Computed values

- clean (110) surface of tungsten in comparison with amorphous SiO2 bearing 4.1 OH per square nanometer, initial uptake of methoxo(methyl)bis(methylcyclopentadienyl)hafnium after the inhibitor 3-hexyne (100 Pa; a layer with a one-molecule gap in each cell wherever it stays), P_prec = 10 Pa: transition-state theory on r2SCAN+rVV10 (no better than guessing on published processes) (remark: this method missed its lab check on sticking probabilities; first steps on ideal surfaces, not a film's selectivity; one patch of a glass that a learned potential made; the reference surface relaxed to a lower form; the slab has a lower form; this approach missed its lab check on selectivity; uptake on W(110) is rough) log10[uptake rate on W(110) / uptake rate on SiO2] at 150 °C -7.5, log10[uptake rate on W(110) / uptake rate on SiO2] at 250 °C -6.9, log10[uptake rate on W(110) / uptake rate on SiO2] at 350 °C -5.9